{"compound": "Mg2CdHgTe4", "space_group": "P3m1", "system": "(11-20) slab, 6.9 Å film", "method": "hybrid DFT (HSE06)", "CBM depth below vacuum [eV]": 3.38}
{"compound": "InGaNAs", "space_group": "Pmc21", "system": "(110) slab, 13.2 Å film", "method": "r2SCAN+D4", "CBM depth below vacuum [eV]": 4.59}
{"compound": "RaPbTeO6", "space_group": "P312", "system": "(11-20) surface, 5.5 Å film", "method": "GAM", "CBM depth below vacuum [eV]": 5.00}
{"compound": "Cd3HgS2Te2", "space_group": "P3m1", "system": "(11-20) slab, 4.4 Å film", "method": "DFT (r2SCAN)", "CBM depth below vacuum [eV]": 3.42}